Computed values

MgGa₆GeAs₈ (space group F4̄3m) by r2SCAN meta-GGA -> K_0 66 GPa
Hg₄InSbSe₄ (space group R3m) by r²SCAN+rVV10 -> K_0 50 GPa
calcite CaCO₃ (space group R3̄c) by r2SCAN meta-GGA -> K_0 83 GPa [experiment: bulk modulus = 73.2 GPa (calcite)]
Ce₂MnN₃ (space group Immm) by r2SCAN meta-GGA -> K_0 159 GPa
AlPON₂ (space group C2/c) by r2SCAN meta-GGA -> K_0 240 GPa
CuOs₂O₆ (space group P4₂/mnm) by r²SCAN+U -> K_0 221 GPa
La₄MgTi₃O₁₂ (space group P1̄) by r²SCAN+U -> K_0 161 GPa
KNaVMoO₆ (space group P4/nmm) by r2SCAN meta-GGA -> K_0 116 GPa
MgMn₄AlB₄ (space group Pmmm) by r2SCAN meta-GGA -> K_0 115 GPa
V4CP2 (space group P-62m) by r2SCAN meta-GGA -> K_0 222 GPa
Er₂Mo₄Mn₃B₆ (space group R3̄m) by r2SCAN meta-GGA -> K_0 150 GPa
RbKBa5MgFe4W2O19 (space group P63mc) by r2SCAN meta-GGA -> K_0 106 GPa
MnCoNi₃Be₂Si (space group P4̄m2) by r2SCAN meta-GGA -> K_0 191 GPa
Bi₂Pd₂O₂Te (space group I4mm) by r²SCAN+rVV10 -> K_0 84 GPa
vacancy-ordered double perovskite Cs₂SnCl₆ (space group Fm3̄m) by r2SCAN meta-GGA -> K_0 12 GPa
PuNi3-type ThFe₃ by r2SCAN meta-GGA -> K_0 108 GPa